First-principles data

formula, space group, case, theory, remark, highest optical phonon frequency at Γ [1/cm]
tetragonal Hf3Si2, P4/mbm, -3% (110) biaxial strain, MACE-MPA-0 (machine-learned potential), without LO-TO splitting, 400
tetragonal RbIn4I5, I4/m, -, r2SCAN meta-GGA, without LO-TO splitting, 106